{"compound": "Ba2Se3S", "space_group": "P1", "system": "neutral selenium monovacancy (V(Se)) (site 3 of 3), 36-atom cell", "method": "r2SCAN+SOC", "calculated widest gap near the Fermi level [eV]": 1.103, "calculated gap between filled and empty levels [eV]": 1.103}
{"compound": "RbInP", "space_group": "C2/m", "method": "DFT-LDA", "calculated widest gap near the Fermi level [eV]": 0.449, "calculated gap between filled and empty levels [eV]": 0.449}
{"compound": "KNaLi2S2", "space_group": "P4mm", "method": "TASK", "calculated widest gap near the Fermi level [eV]": 5.387, "calculated gap between filled and empty levels [eV]": 5.387}
{"compound": "Bi5SbTe9", "space_group": "P3m1", "method": "HSE06+D3(BJ)", "calculated widest gap near the Fermi level [eV]": 0.756, "calculated gap between filled and empty levels [eV]": 0.756}
{"compound": "BaTa2O6", "space_group": "P-31m", "system": "ruthenium replacing tantalum (Ru(Ta)), 25% Ru", "measured": "undoped BaTa2O6 (orthorhombic): band gap 4.1 eV", "method": "LAK", "calculated widest gap near the Fermi level [eV]": 1.471, "calculated gap between filled and empty levels [eV]": 1.471}
{"compound": "HfVSi2O7", "space_group": "C2", "system": "selenium replacing oxygen (Se(O)) (site 1 of 4), 1 in 21", "method": "HSE06 hybrid DFT", "calculated widest gap near the Fermi level [eV]": 3.091, "calculated gap between filled and empty levels [eV]": 3.091, "net spin moment of the cell [μB]": 9, "largest spin moment on one atom [μB]": 2.674}
{"compound": "Cu2HgSiS4", "space_group": "Pmn21", "system": "tin replacing sulfur (Sn(S)) (site 1 of 3), 1 in 16", "method": "r2SCAN+rVV10+SOC", "calculated widest gap near the Fermi level [eV]": 0.471, "calculated gap between filled and empty levels [eV]": 0.471}
{"compound": "Ca2ZnTeO6", "space_group": "R3", "system": "indium replacing calcium (In(Ca)) (site 1 of 2), 1 in 6", "method": "HSE06 hybrid DFT", "calculated widest gap near the Fermi level [eV]": 2.597, "calculated gap between filled and empty levels [eV]": 0.000}
{"compound": "WMoSe3Te", "space_group": "Pmm2", "system": "phosphorus replacing selenium (P(Se)) (site 2 of 3), 1 in 12", "method": "rVV10", "calculated widest gap near the Fermi level [eV]": 0.398, "calculated gap between filled and empty levels [eV]": 0.000}
{"compound": "AuAsS4", "space_group": "P-1", "system": "neutral sulfur monovacancy (V(S)) (site 2 of 4), 36-atom cell", "method": "DD-PBE0", "calculated widest gap near the Fermi level [eV]": 1.898, "calculated gap between filled and empty levels [eV]": 1.898}
{"compound": "GaAl6As7", "space_group": "I-4m2", "system": "neutral arsenic monovacancy (V(As)) (site 2 of 4), 28-atom cell", "method": "DFT-LDA", "calculated widest gap near the Fermi level [eV]": 0.532, "calculated gap between filled and empty levels [eV]": 0.000}
{"compound": "CdAs2", "space_group": "Pna21", "system": "neutral arsenic monovacancy (V(As)) (site 1 of 2), 24-atom cell", "measured": "undoped CdAs2 (I4122): band gap 1.0 eV (298 K)", "method": "HSE06 hybrid DFT", "calculated widest gap near the Fermi level [eV]": 0.753, "calculated gap between filled and empty levels [eV]": 0.000}
{"compound": "K2MnGeF6", "space_group": "R-3", "method": "r2SCAN meta-GGA", "calculated widest gap near the Fermi level [eV]": 2.730, "calculated gap between filled and empty levels [eV]": 2.730}
{"compound": "Au2BrI", "space_group": "Cmme", "system": "cobalt replacing gold (Co(Au)) (6-fold site), 1 in 16", "method": "GW (G0W0 from r2SCAN)", "calculated widest gap near the Fermi level [eV]": 1.532, "calculated gap between filled and empty levels [eV]": 1.532}
{"compound": "NaAuC2", "space_group": "P4/mmm", "system": "zinc replacing gold (Zn(Au)), 1 in 16", "method": "GAM", "calculated widest gap near the Fermi level [eV]": 1.423, "calculated gap between filled and empty levels [eV]": 0.000}
{"compound": "ZnGeO3", "space_group": "Pnma", "method": "HSE06 hybrid DFT", "calculated widest gap near the Fermi level [eV]": 4.005, "calculated gap between filled and empty levels [eV]": 4.005}
{"compound": "lithium niobate-type MgTiO3", "measured": "MgTiO3 (R-3): band gap 3.7 eV (298 K)", "method": "MS0", "calculated widest gap near the Fermi level [eV]": 4.017, "calculated gap between filled and empty levels [eV]": 4.017}
{"compound": "YZn3N3", "space_group": "P63/mmc", "system": "Si substituting for N (6-fold site), 4.17% Si", "method": "HSE06 hybrid DFT", "calculated widest gap near the Fermi level [eV]": 0.748, "calculated gap between filled and empty levels [eV]": 0.000}
{"compound": "NiSe2V2O10", "space_group": "P-1", "method": "SCAN+rVV10", "calculated widest gap near the Fermi level [eV]": 1.775, "calculated gap between filled and empty levels [eV]": 1.775}
{"compound": "WO3", "space_group": "P-421m", "measured": "WO3 (monoclinic, P21/c): band gap 2.8 eV", "method": "HSEsol", "calculated widest gap near the Fermi level [eV]": 2.191, "calculated gap between filled and empty levels [eV]": 2.191}
{"compound": "MgTiF6", "space_group": "R-3", "method": "HISS", "calculated widest gap near the Fermi level [eV]": 8.041, "calculated gap between filled and empty levels [eV]": 8.041}
{"compound": "Ca4PdN2", "space_group": "Cmcm", "system": "barium replacing calcium (Ba(Ca)) (4-fold site), 1 in 16", "method": "DD-r2SCANH", "calculated widest gap near the Fermi level [eV]": 1.012, "calculated gap between filled and empty levels [eV]": 1.012}
{"compound": "Sb2S2Te", "space_group": "R3m", "method": "HSE06+D3(BJ)", "calculated widest gap near the Fermi level [eV]": 1.051, "calculated gap between filled and empty levels [eV]": 1.051}
{"compound": "LiGaAs2O7", "space_group": "C2", "system": "neutral oxygen monovacancy (V(O)) (site 1 of 4), 33-atom cell", "method": "DD-r2SCANH", "calculated widest gap near the Fermi level [eV]": 4.988, "calculated gap between filled and empty levels [eV]": 4.988}